At the r²SCAN + spin-orbit coupling level, holes in Pt9Cu3B5 [P-62m] (remark: The undoped crystal's own electrons and holes change the coefficient by 10 μV/K or more up to 10²¹ per cm³ at 300 K, up to 10²¹ at 600 K and up to 10²¹ at 900 K, and the second set's often at heavier doping and lower temperature too. Those values, of which some even have their sign reversed, hang on the overlap, and on giving electrons and holes the same relaxation time. r2SCAN can close a real gap. HSE06 gives these bands no gap) shows a thermopower at 900 K for a doping level of 1e+18 cm⁻³ of -26 μV K⁻¹, a thermopower at 900 K for a doping level of 1e+19 cm⁻³ of -26 μV K⁻¹, a thermopower at 900 K for a doping level of 1e+20 cm⁻³ of -26 μV K⁻¹ and a thermopower at 900 K for a doping level of 1e+21 cm⁻³ of -25 μV K⁻¹.
According to r²SCAN+rVV10, BaSrAs2 [P-62m] has a Ba c-axis RMS displacement at 298 K of 0.101 Å, a square root of the mean-square displacement (MSD) of Ba along an axis normal to c at 298 K of 0.102 Å, a Sr c-axis RMS displacement at 298 K of 0.104 Å, a square root of the mean-square displacement (MSD) of Sr along an axis normal to c at 298 K of 0.101 Å, an As c-axis RMS displacement at 298 K of 0.099 Å and a square root of the mean-square displacement (MSD) of As along an axis normal to c at 298 K of 0.110 Å.
According to r²SCAN+U and HSE06, KMn(CO3)F [P-6c2] has an ω<sub>LO</sub>,max of 1542 cm-1.
According to r2SCAN, C54 Si<sub>2</sub>Ti has a one-dimensional rms displacement of Ti atoms at 298 K of 0.055 Å and a one-dimensional rms displacement of Si atoms at 298 K of 0.070 Å.